First-principles data

With r2SCAN+rVV10, we obtain for the band of the antisymmetric C-H stretch of CH3 bonded to Si (6 modes per cell) at the reacting site before the step O-SiMe3* + GaMe3 → O-GaMe2* + SiMe4 (earlier: SiMe3(NMe2) binds at O-H and loses NMe2 as HNMe2) on hydroxylated α-cristobalite SiO2(101) (single silanols, 4.9 OH/nm²) (1.6 nm² per periodic cell) (remark: such values missed their lab check in r2SCAN+rVV10) a harmonic wavenumber (intensity-weighted mean) of 3094 cm-1, an anharmonic wavenumber (Morse estimate) of 2968 cm-1 and a harmonic wavenumber with D in place of H of 2288 cm-1.
With rev-vdW-DF2, we obtain for the band of the rock of CH3 bonded to Si (mixed with the antisymmetric Si-C stretch of CH3 bonded to Si; the 3rd highest in wavenumber of 3 such; one mode per cell) at the reacting site after the step SiMe3(NMe2) → SiMe3* + NMe2* on adsorbate-free MgO(100) (1.4 nm² per periodic cell) (remark: such values missed their lab check in r2SCAN+rVV10; the product may have lower forms) a harmonic wavenumber of 677 cm-1.
Calculations on the V_W–H_i center in tungstenite (tungsten disulfide) (P63/mmc) (2H polytype, at the measured lattice, charge 0, Cs symmetry, local vibrational mode: the highest of 3, mainly a stretch of S-H) with DFT (r2SCAN) yield a harmonic wavenumber of 2574 cm-1, a harmonic wavenumber (D in place of the defect's H) of 1847 cm-1 and a harmonic wavenumber (³⁴S in place of ³²S at an S 1.35 Å from the defect's H) of 2572 cm-1.
Calculations on the band of the torsion of CH3 bonded to N (mixed with the skeletal bend at Si bonded to two C, N and O; rock of CH3 bonded to Si; the highest in wavenumber of 3 such; one mode per cell) at the reacting site after the step SiMe2(NMe2)2 → SiMe2(NMe2)* + NMe2* on pristine m-HfO2(-111) surface (1.3 nm² per periodic cell) with DFT (PBEsol) (remark: such values missed their lab check in r2SCAN+rVV10; the product may have lower forms) yield a harmonic wavenumber of 375 cm-1.
With DFT (r2SCAN), we obtain for the Al_Ga–N_i center in gallium nitride (charge +3, C3v symmetry, local vibrational mode: the 6th highest of 6, shared by the defect's Al and N, 2-fold degenerate, in a phonon gap) (remark: its lab check passed, but had no case like this) a harmonic wavenumber of 410 cm-1 and a harmonic wavenumber (¹⁵N in place of ¹⁴N at the defect's N) of 408 cm-1.
With HSE06 at r2SCAN's lattice, we obtain for the B_Si–Y_Hf center in zircon-type hafnium silicate (charge 0, Cs symmetry, local vibrational mode: the 2nd highest of 3) (remark: its lab check passed, but had no case like this; may lie within the host's longitudinal optical band) a harmonic wavenumber of 1181 cm-1.
With r2SCAN+rVV10, we obtain for the band of the O-H stretch of weakly hydrogen-bonded OH bonded to Si (one mode per cell) at the reacting site after the step O-H* + HfCl4 → O-HfCl3* + HCl on Si(111), with one OH on each top Si atom (1.2 nm² cell) (remark: an idealized termination; the product may have lower forms) a harmonic wavenumber of 3603 cm-1 and a harmonic wavenumber with D in place of H of 2625 cm-1.
With RPBE at r2SCAN's lattice, we obtain for the B_Si–N_O center in sinoite (disilicon dinitride oxide) (charge +2, C1 symmetry, local vibrational mode: the 2nd highest of 2) (remark: its lab check passed, but had no case like this; the ground state's spin is unsure) a harmonic wavenumber of 1337 cm-1.
Calculations on the C_P–P_In center in indium phosphide (charge +1, C3v symmetry, local vibrational mode: the 6th highest of 8 found about its light atoms, mostly of atoms other than the defect's P and C, 2-fold degenerate, in a phonon gap) with DFT (r2SCAN) (remark: its lab check passed, but had no case like this; further local modes may be missing) yield a harmonic wavenumber of 263 cm-1.
With HSE06 at r2SCAN's lattice, we obtain for the H_i defect in alpha-tin monoxide (charge +1, C1 but nearly Cs symmetry, local vibrational mode: the 2nd highest of 3, a bend or wag of H across its bond to O) (remark: the structure may be metastable in r2SCAN) a harmonic wavenumber of 1037 cm-1.
With r2SCAN+rVV10, we obtain for the band of the skeletal bend at CH bonded to two C and two W (mixed with the W-C stretch of CH bonded to two C and W; one mode per cell) at the reacting site after the step RuCp2 → Ru(C5H5)* + C5H5* on clean W(110) surface (1.1 nm² per periodic cell) (remark: such values missed their lab check in r2SCAN+rVV10; the product may have lower forms) a harmonic wavenumber of 619 cm-1.
Calculations on the band of the bend of SiH bonded to three Si (2 modes per cell) at the reacting site before the step Cl* + H* → HCl(g) (at neighbouring atoms of two dimers in one row (Si-Cl and Si-H)) on otherwise clean Si0.75Ge0.25(001)-2×1 (2.4 nm² cell) with r2SCAN+rVV10 yield a harmonic wavenumber (intensity-weighted mean) of 614 cm-1 and a harmonic wavenumber with D in place of H of 453 cm-1.